KNa5H4F2 (space group #12) by r2SCAN+rVV10 => volume 14 Å³/atom
Ta2Mo (space group #164) by DFT-r2SCAN => volume 17 Å³/atom
Pd2CuHg (space group #139) by DFT-r2SCAN => volume 15 Å³/atom
Bi2InAlSe5 (space group #156) by optB86b-vdW => volume 27 Å³/atom
Li2InSn4 (space group #127) by DFT-r2SCAN => volume 23 Å³/atom
Li3LaI6 (space group #12) by r2SCAN+rVV10 => volume 35 Å³/atom
Cs2CrSnCl6 (space group I4/mmm) by DFT-HSE06 => volume 31 Å³/atom
BaNbSbO6 (space group #7) by DFT-r2SCAN => volume 14 Å³/atom